First-principles data

formula  case  functional  geometric thickness (center to center of the outermost atoms) [Å]  average outward breathing displacement of the defect's nearest neighbours [Å]  maximum atomic displacement in the host lattice [Å]
HBiSe2O6  neutral O vacancy (site 5 of 6) in a sheet, 30-atom cell  HSE06  5.103  -0.464  0.539